Computed values

BiTeF (space group R-3m) by r2SCAN meta-GGA (remark: without LO-TO splitting) → highest-frequency Γ mode without LO–TO splitting 381 cm⁻¹
trigonal Sn₂PtS₆ (space group No. 162) by rVV10 → bulk modulus B 38 GPa
rock-salt BaTe (space group No. 225), at 1 GPa by B3PW91 → computed smallest direct gap 2.930 eV
hexagonal CsVCl₃ by HSE06 hybrid DFT (remark: not the ground state) → computed band gap 3.25 eV
KLiPdCl6 (space group P312), -0.8% biaxial strain in the (11-20) plane by r2SCAN meta-GGA → relative change in the (112̄0) interplanar spacing 0.721 %
rhombohedral YInCO (space group No. 166) by DFT (PBEsol) → θ_D^el 457.9 K
tetragonal EuPtAgGe₂ (space group No. 119) by DFT (PBEsol) (remark: not the ground state) → lowest zone-center optical phonon frequency (negative if imaginary) 41.64 cm⁻¹
Na2SnTeO6 (space group R3), -2% uniaxial strain along [0001] by r2SCAN meta-GGA → static k value 7.3
HfTi4S4Se6 (space group P3m1), -1.2% uniaxial strain along [1-100] by HSE06+D3(BJ) → computed band gap 0.00 eV
tetragonal V₃Al (space group No. 123) by r2SCAN+SOC → cell volume per atom 13.7 Å^3/atom
SrMg2As2 (space group I4/mmm) by PBEsol+D3(BJ) → cell volume per atom 22.6 Å^3/atom
CsRbPtC2 (space group P3m1) by r2SCAN meta-GGA → cell volume per atom 27.9 Å^3/atom
tetragonal Cu₂AlBSe₄ (space group No. 82) by r2SCAN meta-GGA (remark: without LO-TO splitting) → highest-frequency Γ mode without LO–TO splitting 539 cm⁻¹
trigonal SrMgCd₂Zn₂ (space group No. 164) by OFR2 → heat of formation -0.21 eV/atom
monoclinic TaMoPd₁₀ (space group No. 12) by r2SCAN meta-GGA → cell volume per atom 15.0 Å^3/atom
rhombohedral Al₅N₂As₂Sb (space group No. 160) by HLE17 → computed band gap 0.00 eV